DFT results

[r²SCAN+rVV10] a-Se-As-Te-Ge (30 at.% As, 17 at.% Te and 6 at.% Ge, balance Se) (remark: a learned potential made the glass): density = 4.667 g/cm³, Young's modulus = 14.4 GPa, mean coordination = 2.44, mean bond length = 2.479 Å, formation energy = -0.0297 eV/atom
[r²SCAN with HSE06's shift] a-Ge-S-As-Ag (33 at.% S, 12 at.% As and 5 at.% Ag, balance Ge) (remark: a learned potential made the glass): refractive index at 1550 nm = 3.990
[r²SCAN with HSE06's shift] a-(Hf0.83Ti0.09Zr0.08)O2 (remark: a learned potential made the glass): calculated Tauc gap = 4.55 eV, refractive index at 633 nm = 2.124
[r²SCAN+rVV10] a-Si0.682C0.165N0.153:H (15 at.% H, 2.058 g/cc) (remark: a learned potential made the glass): Young's modulus = 91.4 GPa, mean bond length = 2.069 Å, formation energy = -0.0125 eV/atom, pressure = -3.1 GPa
[r²SCAN+rVV10] a-Zn-In-Si-O (cation ratio Zn:In:Si = 51:39:10) (remark: a learned potential made the glass): density = 5.898 g/cm³, Young's modulus = 103 GPa, mean coordination of the cations = 4.78, mean bond length = 2.039 Å, formation energy = -1.83 eV/atom
[r²SCAN with HSE06's shift] a-Se-Ge-S (31 at.% Ge and 19 at.% S, balance Se) (remark: a learned potential made the glass): refractive index at 1550 nm = 2.279
[r²SCAN+rVV10] a-Ti-Ta-Ba-O (cation ratio Ti:Ta:Ba = 45:38:17) (remark: a learned potential made the glass): density = 5.849 g/cm³, Young's modulus = 78.8 GPa, mean coordination of the cations = 6.12, mean bond length = 2.163 Å, formation energy = -3.23 eV/atom
[r²SCAN with HSE06's shift] a-IZO (In:Zn = 81:19) (remark: a learned potential made the glass): refractive index at 633 nm = 2.166
[r²SCAN+rVV10] a-Te-Se-Ge (23 at.% Se and 22 at.% Ge, balance Te) (remark: a learned potential made the glass): density = 5.116 g/cm³, Young's modulus = 17.8 GPa, mean coordination = 2.50, mean bond length = 2.597 Å, formation energy = -0.0112 eV/atom
[r²SCAN+rVV10] a-(La0.5Sc0.5)2O3 (remark: a learned potential made the glass): density = 5.336 g/cm³, Young's modulus = 104 GPa, mean coordination of the cations = 6.20, mean bond length = 2.302 Å, formation energy = -3.75 eV/atom
[r²SCAN with HSE06's shift] amorphous Ge23In5Te72 (remark: a learned potential made the glass): refractive index at 1550 nm = 4.310
[r²SCAN+rVV10] a-La25.2Hf6.3Al4.7Si3.2O53.9N6.7 (remark: a learned potential made the glass): density = 6.264 g/cm³, Young's modulus = 91.5 GPa, mean coordination of the cations = 6.00, mean bond length = 2.326 Å, formation energy = -3.39 eV/atom
[r²SCAN+rVV10] amorphous Ge33Te61Se6 (remark: a learned potential made the glass): density = 5.299 g/cm³, Young's modulus = 21.7 GPa, mean coordination = 2.71, mean bond length = 2.655 Å, formation energy = 0.0389 eV/atom
[r²SCAN] a-Sn-In-Ga-Zn-O (cation ratio Sn:In:Ga:Zn = 39:24:21:16) (remark: a learned potential made the glass): static dielectric constant = 13.8
[r²SCAN] amorphous Zn37In32Sn31 oxide (remark: a learned potential made the glass): static dielectric constant = 15.8
[r²SCAN with HSE06's shift] a-Se-Te-Sb (35 at.% Te and 5 at.% Sb, balance Se) (remark: a learned potential made the glass): refractive index at 1550 nm = 3.595
[r²SCAN] a-Si-B-Al-O (cation ratio Si:B:Al = 66:29:5) (remark: a learned potential made the glass): static dielectric constant = 3.79
[r²SCAN+rVV10] a-Nb-Hf-Y-Zr-O (cation ratio Nb:Hf:Y:Zr = 48:26:20:6) (remark: a learned potential made the glass): density = 5.919 g/cm³, Young's modulus = 94.5 GPa, mean coordination of the cations = 6.15, mean bond length = 2.095 Å, formation energy = -3.31 eV/atom
[r²SCAN+rVV10] amorphous Sb40Ge28Te17S15 (remark: a learned potential made the glass): density = 5.341 g/cm³, Young's modulus = 29.9 GPa, mean coordination = 3.06, mean bond length = 2.676 Å, formation energy = 0.0341 eV/atom
[r²SCAN] amorphous Si78Mg22 oxynitride with 25% N (remark: a learned potential made the glass): static dielectric constant = 6.25
[r²SCAN with HSE06's shift] a-Si-B-O (cation ratio Si:B = 95:5) (remark: a learned potential made the glass): calculated Tauc gap = 8.22 eV, refractive index at 633 nm = 1.462
[r²SCAN+rVV10] amorphous Hf53Ta47 oxide (remark: a learned potential made the glass): density = 8.671 g/cm³, Young's modulus = 124 GPa, mean coordination of the cations = 6.15, mean bond length = 2.054 Å, formation energy = -3.38 eV/atom
[r²SCAN] a-Se-As-Ge-Sb (28 at.% As, 21 at.% Ge and 21 at.% Sb, balance Se) (remark: a learned potential made the glass): static dielectric constant = 20.6
[r²SCAN] a-Si33.3Al4.9Y2.9O20N38.9 (remark: a learned potential made the glass): static dielectric constant = 8.19